Relaxed structures from a DFT study of these cases:
- the reaction MgCl2* + en(g) → MgCl2(en)* (en = ethylenediamine) at a top Mg atom (originally bonded to 5 O) on bare MgO(100)
- the reaction MgCl2(en)* + 2 H* (on O) → Mg vacancy holding 2 H + MgCl2(en)(g) (en = ethylenediamine) at a top Mg atom (originally bonded to 5 O) on bare MgO(100)
- the reaction Mg* + 2 HCl(g) + en(g) → Mg vacancy holding 2 H + MgCl2(en)(g) (en = ethylenediamine) at a top Mg atom (originally bonded to 5 O) on bare MgO(100)
- the etch reaction MgO(s) + 2 HCl(g) + en(g) → MgCl2(en)(g) + H2O(g) (en = ethylenediamine) of bulk MgO (Fm-3m)
- a top Mg atom (originally bonded to 5 O) carrying 2 Cl (the surface has 2 H on its O atoms) on bare MgO(100)
- a top Mg atom (originally bonded to 5 O) carrying 2 Cl and 1 en (the surface has 2 H on its O atoms; en = ethylenediamine) on bare MgO(100)

They can include metastable forms and reference structures, such as a clean host or a free molecule. Learned potentials proposed many of the starting structures, and made any amorphous part.

A slab (C2Cl2H10Mg48N2O48), relaxed in r2SCAN+rVV10 with the first 32 atoms held:
112
Lattice="11.8655 0 0 0 11.8655 0 0 0 25" pbc="T T F"
O 1.464 1.476 6
O 4.431 1.476 6
O 7.397 1.476 6
O 10.364 1.476 6
Mg 2.948 2.96 6.04
Mg 5.915 2.96 6.04
Mg 8.881 2.96 6.04
Mg 11.847 2.96 6.04
O 1.464 4.442 6
O 4.431 4.442 6
O 7.397 4.442 6
O 10.364 4.442 6
Mg 2.948 5.926 6.04
Mg 5.915 5.926 6.04
Mg 8.881 5.926 6.04
Mg 11.847 5.926 6.04
O 1.464 7.408 6
O 4.431 7.408 6
O 7.397 7.408 6
O 10.364 7.408 6
Mg 2.948 8.892 6.04
Mg 5.915 8.892 6.04
Mg 8.881 8.892 6.04
Mg 11.847 8.892 6.04
O 1.464 10.375 6
O 4.431 10.375 6
O 7.397 10.375 6
O 10.364 10.375 6
Mg 2.948 11.859 6.04
Mg 5.915 11.859 6.04
Mg 8.881 11.859 6.04
Mg 11.847 11.859 6.04
O 5.936 2.96 8.048
O 8.877 0.004 8.133
Mg 1.477 1.455 8.102
Mg 7.351 1.511 8.118
Mg 10.371 1.464 8.1
O 2.927 2.964 8.109
O 8.876 2.961 8.146
O 11.838 2.964 8.103
Mg 7.351 4.408 8.118
Mg 1.469 4.45 8.094
Mg 10.37 4.455 8.101
O 2.943 5.927 8.12
O 8.876 5.914 8.137
O 11.846 5.931 8.113
Mg 1.47 7.414 8.109
Mg 4.431 7.403 8.122
Mg 7.387 7.399 8.134
Mg 10.37 7.419 8.106
O 2.946 8.89 8.119
O 5.915 8.891 8.126
O 8.883 8.89 8.123
O 11.849 8.89 8.112
Mg 1.481 10.382 8.125
Mg 4.418 10.394 8.138
Mg 7.388 10.384 8.131
Mg 10.372 10.365 8.104
O 11.841 11.849 8.107
O 2.947 11.857 8.135
O 5.927 0.005 8.171
Mg 4.462 1.51 8.172
Mg 4.471 4.395 8.169
O 5.924 5.91 8.175
Mg 2.844 2.94 10.132
O 1.416 1.49 10.201
O 4.379 1.487 10.231
O 10.4 1.464 10.228
Mg 9.027 2.959 10.163
Mg 11.855 2.956 10.16
O 10.403 4.454 10.228
Mg 2.927 5.936 10.184
Mg 11.864 5.931 10.188
Mg 8.959 6.006 10.192
O 1.461 7.405 10.237
O 4.411 7.421 10.239
O 7.404 7.404 10.249
O 10.383 7.424 10.235
Mg 2.947 8.895 10.189
Mg 5.914 8.894 10.208
Mg 8.874 8.893 10.202
Mg 11.857 8.892 10.191
O 1.446 10.358 10.243
O 7.407 10.381 10.244
O 10.381 10.358 10.232
Mg 8.961 11.778 10.187
Mg 0 11.853 10.174
O 7.601 1.442 10.313
O 1.439 4.444 10.25
O 4.346 4.452 10.251
O 7.599 4.476 10.33
Mg 5.83 5.968 10.305
O 4.426 10.35 10.254
Mg 5.834 11.817 10.281
Mg 2.92 0.011 10.355
H 7.279 1.494 11.236
Mg 5.129 2.95 11.347
H 7.273 4.421 11.252
H 2.273 3.584 12.32
N 2.91 0.048 12.589
N 3.148 3.168 12.652
Cl 6.103 1.133 12.819
H 1.215 1.264 12.807
Cl 6.04 4.8 12.813
H 2.597 10.968 12.783
H 3.886 0.098 12.881
H 3.671 3.965 13.022
C 2.105 0.994 13.386
C 2.857 2.253 13.781
H 3.813 1.982 14.234
H 1.764 0.532 14.319
H 2.264 2.766 14.545

A slab (C2Cl2H10Mg48N2O48), relaxed in r2SCAN+rVV10 with the first 32 atoms held:
112
Lattice="11.8655 0 0 0 11.8655 0 0 0 25" pbc="T T F"
O 1.464 1.476 6
O 4.431 1.476 6
O 7.397 1.476 6
O 10.364 1.476 6
Mg 2.948 2.96 6.04
Mg 5.915 2.96 6.04
Mg 8.881 2.96 6.04
Mg 11.847 2.96 6.04
O 1.464 4.442 6
O 4.431 4.442 6
O 7.397 4.442 6
O 10.364 4.442 6
Mg 2.948 5.926 6.04
Mg 5.915 5.926 6.04
Mg 8.881 5.926 6.04
Mg 11.847 5.926 6.04
O 1.464 7.408 6
O 4.431 7.408 6
O 7.397 7.408 6
O 10.364 7.408 6
Mg 2.948 8.892 6.04
Mg 5.915 8.892 6.04
Mg 8.881 8.892 6.04
Mg 11.847 8.892 6.04
O 1.464 10.375 6
O 4.431 10.375 6
O 7.397 10.375 6
O 10.364 10.375 6
Mg 2.948 11.859 6.04
Mg 5.915 11.859 6.04
Mg 8.881 11.859 6.04
Mg 11.847 11.859 6.04
O 5.933 2.958 8.049
O 8.875 0.005 8.137
Mg 1.466 1.466 8.091
Mg 7.349 1.51 8.122
Mg 10.369 1.464 8.099
O 2.93 2.956 8.106
O 8.876 2.957 8.144
O 11.838 2.955 8.101
Mg 7.352 4.405 8.115
Mg 1.477 4.464 8.102
Mg 10.373 4.455 8.099
O 2.951 5.924 8.139
O 8.878 5.916 8.131
O 11.843 5.935 8.108
Mg 1.482 7.4 8.126
Mg 4.417 7.39 8.138
Mg 7.39 7.403 8.128
Mg 10.373 7.42 8.103
O 2.947 8.892 8.12
O 5.914 8.892 8.127
O 8.883 8.894 8.122
O 11.849 8.894 8.112
Mg 1.469 10.369 8.109
Mg 4.43 10.382 8.124
Mg 7.386 10.387 8.137
Mg 10.37 10.366 8.105
O 2.944 11.857 8.119
O 11.844 11.851 8.11
O 5.921 0.01 8.182
Mg 4.471 1.522 8.171
Mg 4.461 4.406 8.181
O 5.926 5.912 8.17
Mg 2.839 2.961 10.116
O 1.437 1.472 10.227
O 10.402 1.465 10.225
Mg 9.026 2.963 10.16
Mg 11.855 2.955 10.16
O 1.421 4.429 10.2
O 10.4 4.455 10.228
Mg 0 5.932 10.176
Mg 8.963 6.009 10.185
O 1.448 7.424 10.242
O 7.408 7.405 10.242
O 10.382 7.427 10.231
Mg 2.945 8.888 10.191
Mg 5.914 8.892 10.209
Mg 8.875 8.893 10.201
Mg 11.857 8.892 10.191
O 1.459 10.377 10.236
O 4.408 10.361 10.241
O 7.404 10.38 10.248
O 10.383 10.361 10.234
Mg 2.92 11.848 10.185
Mg 8.958 11.781 10.192
Mg 11.863 11.854 10.185
O 4.327 1.475 10.268
O 7.602 1.453 10.329
O 4.379 4.425 10.27
O 7.595 4.492 10.29
Mg 5.85 5.964 10.256
O 4.432 7.429 10.261
Mg 5.826 11.811 10.322
Mg 2.912 5.914 10.377
H 7.276 4.403 11.213
H 7.276 1.486 11.253
Mg 5.117 2.944 11.402
H 1.565 3.677 12.387
H 4.137 5.638 12.629
N 3.146 5.887 12.631
Cl 6.043 1.011 12.787
H 3.186 1.896 12.922
Cl 6.225 4.682 12.874
H 3.125 6.864 12.907
N 3.423 2.885 12.956
C 2.201 3.661 13.275
H 4.077 2.961 13.734
C 2.489 5.092 13.684
H 1.529 5.557 13.919
H 1.647 3.187 14.093
H 3.082 5.094 14.609

A slab (C2Cl2H10Mg48N2O48), relaxed in r2SCAN+rVV10 with the first 32 atoms held:
112
Lattice="11.8655 0 0 0 11.8655 0 0 0 25" pbc="T T F"
O 1.464 1.476 6
O 4.431 1.476 6
O 7.397 1.476 6
O 10.364 1.476 6
Mg 2.948 2.96 6.04
Mg 5.915 2.96 6.04
Mg 8.881 2.96 6.04
Mg 11.847 2.96 6.04
O 1.464 4.442 6
O 4.431 4.442 6
O 7.397 4.442 6
O 10.364 4.442 6
Mg 2.948 5.926 6.04
Mg 5.915 5.926 6.04
Mg 8.881 5.926 6.04
Mg 11.847 5.926 6.04
O 1.464 7.408 6
O 4.431 7.408 6
O 7.397 7.408 6
O 10.364 7.408 6
Mg 2.948 8.892 6.04
Mg 5.915 8.892 6.04
Mg 8.881 8.892 6.04
Mg 11.847 8.892 6.04
O 1.464 10.375 6
O 4.431 10.375 6
O 7.397 10.375 6
O 10.364 10.375 6
Mg 2.948 11.859 6.04
Mg 5.915 11.859 6.04
Mg 8.881 11.859 6.04
Mg 11.847 11.859 6.04
O 5.912 2.978 8.049
O 2.95 0.004 8.13
Mg 1.466 1.462 8.108
Mg 10.351 1.469 8.121
O 2.957 2.975 8.14
O 11.852 2.961 8.121
Mg 1.462 4.443 8.114
Mg 4.48 4.405 8.105
Mg 7.361 4.396 8.129
Mg 10.35 4.433 8.126
O 2.958 5.913 8.142
O 8.873 5.924 8.128
O 11.85 5.929 8.12
Mg 1.454 7.422 8.104
Mg 4.427 7.411 8.116
Mg 7.399 7.409 8.115
Mg 10.37 7.42 8.101
O 2.935 8.886 8.108
O 5.912 8.878 8.105
O 8.891 8.884 8.106
O 11.848 8.895 8.114
Mg 1.467 10.383 8.116
Mg 4.426 10.385 8.104
Mg 7.404 10.384 8.105
Mg 10.363 10.382 8.113
O 5.909 11.847 8.14
O 8.887 11.855 8.12
O 11.851 11.856 8.115
Mg 4.493 1.507 8.181
Mg 7.352 1.506 8.182
O 8.873 2.966 8.165
O 5.906 5.917 8.176
O 7.43 1.402 10.247
O 1.455 1.472 10.239
O 10.392 1.457 10.233
Mg 2.891 2.898 10.151
Mg 11.84 2.955 10.198
O 10.366 4.452 10.235
Mg 11.837 5.924 10.195
Mg 2.86 6.011 10.184
Mg 8.958 6.002 10.171
O 1.442 7.427 10.239
O 4.401 7.438 10.24
O 7.415 7.445 10.246
O 10.38 7.426 10.231
Mg 2.943 8.918 10.185
Mg 5.914 8.908 10.166
Mg 8.884 8.91 10.185
Mg 11.844 8.908 10.196
O 4.412 10.34 10.183
O 7.414 10.329 10.189
O 1.463 10.378 10.24
O 10.37 10.37 10.235
Mg 2.96 11.845 10.222
Mg 8.882 11.826 10.212
Mg 11.848 11.856 10.198
O 4.401 1.488 10.315
Mg 8.942 2.874 10.288
O 1.462 4.445 10.255
O 7.44 4.612 10.256
Mg 5.906 6.056 10.28
Mg 5.919 11.705 10.259
O 4.3 4.555 10.351
H 4.636 4.242 11.202
H 7.424 4.303 11.184
Mg 6.014 2.161 11.394
N 5.966 5.946 12.57
H 6.184 6.937 12.617
Cl 5.813 0.189 12.83
H 3.627 3.197 12.811
Cl 7.952 3.216 12.773
H 6.802 5.462 12.901
N 4.63 3.2 12.99
H 3.908 5.839 12.997
H 4.804 2.271 13.396
C 4.862 5.647 13.505
C 4.91 4.222 14.025
H 5.905 4.012 14.419
H 4.889 6.309 14.376
H 4.199 4.134 14.853

A slab (C2Cl2H10Mg48N2O48), relaxed in r2SCAN+rVV10 with the first 32 atoms held:
112
Lattice="11.8655 0 0 0 11.8655 0 0 0 25" pbc="T T F"
O 1.464 1.476 6
O 4.431 1.476 6
O 7.397 1.476 6
O 10.364 1.476 6
Mg 2.948 2.96 6.04
Mg 5.915 2.96 6.04
Mg 8.881 2.96 6.04
Mg 11.847 2.96 6.04
O 1.464 4.442 6
O 4.431 4.442 6
O 7.397 4.442 6
O 10.364 4.442 6
Mg 2.948 5.926 6.04
Mg 5.915 5.926 6.04
Mg 8.881 5.926 6.04
Mg 11.847 5.926 6.04
O 1.464 7.408 6
O 4.431 7.408 6
O 7.397 7.408 6
O 10.364 7.408 6
Mg 2.948 8.892 6.04
Mg 5.915 8.892 6.04
Mg 8.881 8.892 6.04
Mg 11.847 8.892 6.04
O 1.464 10.375 6
O 4.431 10.375 6
O 7.397 10.375 6
O 10.364 10.375 6
Mg 2.948 11.859 6.04
Mg 5.915 11.859 6.04
Mg 8.881 11.859 6.04
Mg 11.847 11.859 6.04
O 5.913 2.977 8.048
O 2.95 0.005 8.132
Mg 1.466 1.464 8.109
Mg 10.354 1.467 8.119
O 2.955 2.974 8.141
O 11.852 2.961 8.121
Mg 1.463 4.442 8.114
Mg 4.48 4.404 8.106
Mg 7.361 4.396 8.128
Mg 10.351 4.433 8.124
O 2.957 5.915 8.14
O 8.872 5.924 8.128
O 11.849 5.929 8.119
Mg 1.454 7.423 8.103
Mg 4.427 7.411 8.114
Mg 7.398 7.409 8.115
Mg 10.37 7.42 8.101
O 2.935 8.887 8.107
O 5.912 8.878 8.107
O 8.89 8.884 8.107
O 11.848 8.895 8.114
Mg 1.467 10.384 8.116
Mg 4.426 10.386 8.105
Mg 7.403 10.384 8.106
Mg 10.363 10.381 8.112
O 5.909 11.847 8.143
O 8.887 11.855 8.12
O 11.851 11.855 8.114
Mg 4.492 1.509 8.183
Mg 7.352 1.505 8.181
O 8.874 2.965 8.164
O 5.908 5.919 8.176
O 7.436 1.406 10.247
O 1.454 1.471 10.239
O 10.395 1.453 10.23
Mg 2.887 2.899 10.16
Mg 11.84 2.956 10.2
O 10.365 4.452 10.231
Mg 11.837 5.924 10.193
Mg 2.861 6.013 10.179
Mg 8.958 6.001 10.169
O 1.441 7.428 10.238
O 4.397 7.438 10.237
O 10.379 7.425 10.231
Mg 2.941 8.919 10.184
Mg 5.912 8.908 10.171
Mg 8.884 8.909 10.185
Mg 11.844 8.907 10.195
O 4.412 10.341 10.187
O 7.415 10.328 10.192
O 1.463 10.378 10.24
O 10.37 10.369 10.235
Mg 2.959 11.846 10.221
Mg 8.884 11.825 10.211
Mg 11.849 11.855 10.197
O 4.399 1.494 10.314
Mg 8.953 2.868 10.28
O 1.463 4.449 10.255
O 4.304 4.548 10.317
O 7.428 4.611 10.261
Mg 5.898 6.066 10.284
O 7.414 7.443 10.252
Mg 5.92 11.701 10.266
H 4.684 4.226 11.143
H 7.463 4.281 11.18
Mg 6.017 2.16 11.383
N 6.01 5.877 12.583
H 3.36 4.712 12.654
H 6.428 6.8 12.68
Cl 5.813 0.227 12.825
Cl 8.06 3.229 12.776
H 6.775 5.224 12.773
N 4.845 3.285 13.06
H 4.258 2.462 13.198
C 4.094 4.505 13.439
H 5.622 3.15 13.708
C 5.009 5.702 13.654
H 4.388 6.599 13.702
H 3.527 4.349 14.362
H 5.504 5.597 14.627
